Simulation summary

Mn₂TiS₄ (C2/m, No. 12) | r²SCAN | unsigned quadrupole coupling constant (QCC) of Ti 17.0 MHz | highest-frequency Ti NQR line 3.62 MHz
TiSbSe₃ (Pnma, No. 62) | r2SCAN+rVV10 | unsigned quadrupole coupling constant (QCC) of Sb 281 MHz | highest-frequency Sb NQR line 83.3 MHz
Rb2Zn2SbAs (P-6m2) | r2SCAN+rVV10 | unsigned quadrupole coupling constant (QCC) of Sb 63.8 MHz | highest-frequency Sb NQR line 19.1 MHz | V_zz at the As nucleus -11.9 ×10²¹ V/m² | asymmetry parameter of the electric field gradient at As 0.00 | unsigned quadrupole coupling constant (QCC) of As 89.5 MHz | highest-frequency As NQR line 44.7 MHz
CsAuBrCl₂ (I4/mmm, No. 139) | r2SCAN+rVV10 | unsigned quadrupole coupling constant (QCC) of Br 293 MHz | highest-frequency Br NQR line 147 MHz | V_zz at the Cl nucleus 26.7 ×10²¹ V/m² | asymmetry parameter of the electric field gradient at Cl 0.07 | unsigned quadrupole coupling constant (QCC) of Cl 52.7 MHz | highest-frequency Cl NQR line 26.4 MHz
Mg3NiIn (C2/m) | r²SCAN | unsigned quadrupole coupling constant (QCC) of In 372 MHz | highest-frequency In NQR line 61.4 MHz
CaAu₆Sb₂ (C2/m, No. 12) | r²SCAN | unsigned quadrupole coupling constant (QCC) of Sb 121 MHz | highest-frequency Sb NQR line 33.0 MHz
V2Cr2C3 (C2/m) | r²SCAN | unsigned quadrupole coupling constant (QCC) of Cr 10.8 MHz | highest-frequency Cr NQR line 5.38 MHz
Rh₂FeAl (P4/mmm, No. 123) | r²SCAN | unsigned quadrupole coupling constant (QCC) of Al 1.36 MHz | highest-frequency Al NQR line 0.409 MHz
Zr2Ti2BiAs (I4mm) | r²SCAN | unsigned quadrupole coupling constant (QCC) of Bi 131 MHz | highest-frequency Bi NQR line 21.9 MHz | V_zz at the As nucleus -1.47 ×10²¹ V/m² | asymmetry parameter of the electric field gradient at As 0.20 | unsigned quadrupole coupling constant (QCC) of As 11.1 MHz | highest-frequency As NQR line 5.57 MHz
Ag₈InGa₂ (C2/m, No. 12) | r²SCAN | unsigned quadrupole coupling constant (QCC) of Ga 9.36 MHz | highest-frequency Ga NQR line 4.74 MHz
Sc₂TiTaN₄ (P2/m, No. 10) | r²SCAN | unsigned quadrupole coupling constant (QCC) of Ta 293 MHz | highest-frequency Ta NQR line 57.4 MHz
CaSc(BO3)2 (R-3) | r²SCAN | unsigned quadrupole coupling constant (QCC) of Sc 8.50 MHz | highest-frequency Sc NQR line 1.82 MHz | V_zz at the B nucleus 2.75 ×10²¹ V/m² | asymmetry parameter of the electric field gradient at B 0.00 | unsigned quadrupole coupling constant (QCC) of B 2.70 MHz | highest-frequency B NQR line 1.35 MHz